compound; symmetry; case; functional; remark; lowest of the three principal elastic dipole components, charge +3, Fermi level pinned to the VBM (positive = lattice dilation) [eV]; median eigenvalue of Pij for q = +3 and EF = Ev (positive = lattice expansion) [eV]; maximum eigenvalue of the elastic dipole tensor Pij for q = +3 and EF = E_VBM (positive = expansive) [eV]
IGZO; P2/m; osmium incorporated on the gallium sublattice (Os_Ga), ordered cation arrangement, most stable geometry at each charge q; r2SCAN; "the supercell may bias an open shell's anisotropy; not checked against measurements"; 10.0; 14.6; 24.2